Simulation summary

Compound, Case, Functional, Remark, Result
am-InGaZnO4, "Ga atom (bonded to 4 O; 3.55 Å from the defect) at interstitial H (charge -1; as H on metal; nearest metals Zn at 1.7 Å, In at 1.9 Å, Zn at 2.4 Å, In at 3.1 Å and Ga at 3.5 Å)", LAK on r2SCAN geometries, such values missed their lab check; a learned potential made the glass; usually not the lowest form at this charge, quadrupole interaction constant C_Q of the ⁷¹Ga nucleus -13.1 MHz
amorphous indium gallium zinc oxide with an atomic ratio of In:Ga:Zn = 1:2:1, "Ga atom (neighbours O at 1.84, 1.85 and 1.92 Å; H at 1.58 Å; nearest metal Zn at 3.00 Å; 1.58 Å from the defect) at interstitial H (charge -1; as H on metal; nearest metals Ga at 1.6 Å, Zn at 2.1 Å, Ga at 2.7 Å, Ga at 3.1 Å and Ga at 3.2 Å)", DFT (r2SCAN), such values missed their lab check; a learned potential made the glass; usually not the lowest form at this charge; includes a lasting rearrangement of the glass, quadrupole interaction constant C_Q of the ⁷¹Ga nucleus -22.9 MHz; EFG tensor asymmetry 0.82
am-Ga2O3, "Ga atom (bonded to 4 O; 3.86 Å from the defect) at an O vacancy (charge 0; the missing O was bonded to 3 Ga; nearest metals Ga at 1.1 Å, Ga at 1.7 Å, Ga at 2.6 Å, Ga at 3.1 Å and Ga at 3.5 Å)", HSE06 on r2SCAN geometries, such values missed their lab check; a learned potential made the glass, quadrupole interaction constant C_Q of the ⁷¹Ga nucleus -13.9 MHz
amorphous In-Ga-Zn oxide (In:Ga:Zn = 5:1:3), "Ga atom (bonded to 4 O at 1.83 to 1.90 Å), defect-free, quenched sample 2", LAK on r2SCAN geometries, such values missed their lab check; a learned potential made the glass, quadrupole interaction constant C_Q of the ⁷¹Ga nucleus 16.5 MHz
amorphous indium gallium zinc oxide with an atomic ratio of In:Ga:Zn = 4:2:3, "Ga atom (bonded to 5 O; 3.96 Å from the defect) at an O vacancy holding two H (charge 0; as two H on metals; the missing O was bonded to 3 In; nearest metals In at 2.0 Å, In at 2.2 Å, In at 2.3 Å, Ga at 3.0 Å and Zn at 3.1 Å)", LAK on r2SCAN geometries, such values missed their lab check; a learned potential made the glass, quadrupole interaction constant C_Q of the ⁷¹Ga nucleus 12.1 MHz
amorphous indium gallium zinc oxide with an atomic ratio of In:Ga:Zn = 1:3:2, "Ga atom (neighbours O at 1.84, 1.89, 2.03 and 2.13 Å; H at 1.62 Å; nearest metal Zn at 2.83 Å; 1.62 Å from the defect) at an O vacancy holding one H (charge +1; as H on metal; the missing O was bonded to 3 Ga and 1 Zn; nearest metals Ga at 1.8 Å, Ga at 2.2 Å, Ga at 2.3 Å, Zn at 2.3 Å and Ga at 2.9 Å)", HSE06 on r2SCAN geometries, "such values missed their lab check; a learned potential made the glass; the sign means little, as η is near 1", quadrupole interaction constant C_Q of the ⁷¹Ga nucleus 21.8 MHz; EFG tensor asymmetry 0.90
amorphous indium gallium zinc oxide with an atomic ratio of In:Ga:Zn = 2:2:1, "Ga atom (bonded to 5 O; to 4 O without the defect; 2.35 Å from the defect) at interstitial H (charge -1; as a hydroxyl; nearest metals Ga at 2.3 Å, In at 2.5 Å, In at 2.7 Å, In at 2.9 Å and Zn at 3.2 Å)", LAK on r2SCAN geometries, "such values missed their lab check; a learned potential made the glass; metals trap two of the electrons, and in HSE06 such forms are almost never as stable as charge +1", quadrupole interaction constant C_Q of the ⁷¹Ga nucleus -19.2 MHz
amorphous indium gallium oxide with an atomic In:Ga ratio of 1:5, "Ga atom (bonded to 4 O; 3.79 Å from the defect) at an O vacancy (charge 0; the missing O was bonded to 3 Ga; nearest metals Ga at 1.5 Å, Ga at 1.8 Å, Ga at 2.1 Å, Ga at 3.2 Å and Ga at 3.5 Å)", LAK on r2SCAN geometries, "such values missed their lab check; a learned potential made the glass; the sign means little, as η is near 1", quadrupole interaction constant C_Q of the ⁷¹Ga nucleus 7.5 MHz
amorphous indium gallium zinc oxide with an atomic ratio of In:Ga:Zn = 2:1:2, "Ga atom (bonded to 5 O; 3.91 Å from the defect) at an O vacancy (charge 0; the missing O was bonded to 1 In, 1 Ga and 1 Zn; nearest metals Zn at 1.7 Å, In at 1.8 Å, Ga at 2.4 Å, Zn at 2.9 Å and In at 3.2 Å)", DFT (r2SCAN), such values missed their lab check; a learned potential made the glass, quadrupole interaction constant C_Q of the ⁷¹Ga nucleus -17.6 MHz; EFG tensor asymmetry 0.30
amorphous indium gallium zinc oxide with an atomic ratio of In:Ga:Zn = 3:1:1, "Ga atom (bonded to 6 O at 1.86 to 2.16 Å), pristine, quenched model 1", DFT (r2SCAN), such values missed their lab check; a learned potential made the glass, quadrupole interaction constant C_Q of the ⁷¹Ga nucleus -25.7 MHz; EFG tensor asymmetry 0.08
amorphous indium gallium zinc oxide with an atomic ratio of In:Ga:Zn = 3:1:2, "Ga atom (bonded to 4 O; 2.84 Å from the defect) at an O vacancy holding one H (charge +1; as H on metal; the missing O was bonded to 3 In and 1 Ga; nearest metals In at 2.0 Å, In at 2.2 Å, In at 2.3 Å, Ga at 2.8 Å and Zn at 3.2 Å)", DFT (r2SCAN), such values missed their lab check; a learned potential made the glass, quadrupole interaction constant C_Q of the ⁷¹Ga nucleus 27.4 MHz; EFG tensor asymmetry 0.43
amorphous indium gallium oxide with an atomic In:Ga ratio of 1:1, "Ga atom (bonded to 4 O; 3.44 Å from the defect) at interstitial H (charge +1; as a hydroxyl; nearest metals In at 2.7 Å, In at 2.7 Å, Ga at 2.8 Å, In at 2.8 Å and In at 2.9 Å)", DFT (r2SCAN), such values missed their lab check; a learned potential made the glass; includes a lasting rearrangement of the glass, quadrupole interaction constant C_Q of the ⁷¹Ga nucleus -19.7 MHz; EFG tensor asymmetry 0.29
amorphous gallium zinc oxide with an atomic Ga:Zn ratio of 1:1, "Ga atom (bonded to 4 O at 1.81 to 1.89 Å), pristine, quenched model 2", r2SCAN with semicore states, such values missed their lab check; a learned potential made the glass, quadrupole interaction constant C_Q of the ⁷¹Ga nucleus 19.7 MHz
amorphous indium gallium zinc oxide with an atomic ratio of In:Ga:Zn = 1:4:1, "Ga atom (bonded to 4 O at 1.81 to 1.86 Å), pristine, quenched model 2", LAK on r2SCAN geometries, such values missed their lab check; a learned potential made the glass, quadrupole interaction constant C_Q of the ⁷¹Ga nucleus -10.2 MHz
amorphous gallium zinc oxide with an atomic Ga:Zn ratio of 2:1, "Ga atom (bonded to 4 O; to 5 O without the defect; 1.90 Å from the defect) at an O vacancy (charge +2; the missing O was bonded to 1 Ga and 2 Zn; nearest metals Ga at 1.9 Å, Zn at 2.9 Å, Ga at 2.9 Å, Zn at 3.0 Å and Zn at 3.1 Å)", LAK on r2SCAN geometries, such values missed their lab check; a learned potential made the glass, quadrupole interaction constant C_Q of the ⁷¹Ga nucleus 40.0 MHz
amorphous Ga-Zn oxide (Ga:Zn = 1:2), "Ga atom (bonded to 4 O; 3.84 Å from the defect) at an O vacancy (charge 0; the missing O was bonded to 2 Ga and 2 Zn; nearest metals Ga at 1.6 Å, Ga at 1.7 Å, Zn at 2.6 Å, Zn at 2.8 Å and Zn at 3.3 Å)", DFT (r2SCAN), such values missed their lab check; a learned potential made the glass; includes a lasting rearrangement of the glass, quadrupole interaction constant C_Q of the ⁷¹Ga nucleus -7.4 MHz; EFG tensor asymmetry 0.66
amorphous indium gallium zinc oxide with an atomic ratio of In:Ga:Zn = 2:1:3, "Ga atom (bonded to 5 O; to 4 O without the defect; 3.45 Å from the defect) at interstitial H (charge -1; as a hydroxyl; nearest metals Zn at 2.5 Å, Zn at 2.6 Å, In at 2.7 Å, In at 2.9 Å and Zn at 2.9 Å)", DFT (r2SCAN), "such values missed their lab check; a learned potential made the glass; it may ionize in a larger cell; metals trap two of the electrons, and in HSE06 such forms are almost never as stable as charge +1", quadrupole interaction constant C_Q of the ⁷¹Ga nucleus -18.7 MHz; EFG tensor asymmetry 0.33
amorphous indium gallium zinc oxide with an atomic ratio of In:Ga:Zn = 1:1:2, "Ga atom (bonded to 5 O; 3.19 Å from the defect) at an O vacancy holding two H (charge +2; as one H on metal and a hydroxyl; the missing O was bonded to 2 In and 2 Zn; nearest metals Zn at 1.8 Å, In at 2.1 Å, In at 2.4 Å, Zn at 3.0 Å and Ga at 3.4 Å)", DFT (r2SCAN), "such values missed their lab check; a learned potential made the glass; the sign means little, as η is near 1", quadrupole interaction constant C_Q of the ⁷¹Ga nucleus 17.5 MHz; EFG tensor asymmetry 0.90
amorphous indium gallium zinc oxide with an atomic ratio of In:Ga:Zn = 2:1:1, "Ga atom (bonded to 4 O at 1.82 to 1.86 Å), pristine, quenched model 1", r2SCAN with semicore states, such values missed their lab check; a learned potential made the glass, quadrupole interaction constant C_Q of the ⁷¹Ga nucleus -16.0 MHz
amorphous indium gallium zinc oxide with an atomic ratio of In:Ga:Zn = 3:2:1, "Ga atom (bonded to 5 O; to 6 O without the defect; 2.37 Å from the defect) at an O vacancy (charge 0; the missing O was bonded to 2 In and 2 Ga; nearest metals In at 1.9 Å, Ga at 2.2 Å, In at 2.3 Å, Ga at 2.4 Å and In at 2.9 Å)", LAK on r2SCAN geometries, such values missed their lab check; a learned potential made the glass, quadrupole interaction constant C_Q of the ⁷¹Ga nucleus -7.4 MHz
amorphous indium gallium zinc oxide with an atomic ratio of In:Ga:Zn = 1:1:4, "Ga atom (neighbours O at 1.83, 1.85 and 1.87 Å; H at 1.61 Å; nearest metal Zn at 2.87 Å; 1.61 Å from the defect) at an O vacancy holding two H (charge 0; as two H on metals; the missing O was bonded to 2 Ga and 1 Zn; nearest metals Zn at 1.9 Å, Ga at 1.9 Å, Ga at 2.1 Å, Ga at 3.0 Å and Ga at 3.1 Å)", HSE06 on r2SCAN geometries, such values missed their lab check; a learned potential made the glass; includes a lasting rearrangement of the glass, quadrupole interaction constant C_Q of the ⁷¹Ga nucleus -14.1 MHz; EFG tensor asymmetry 0.38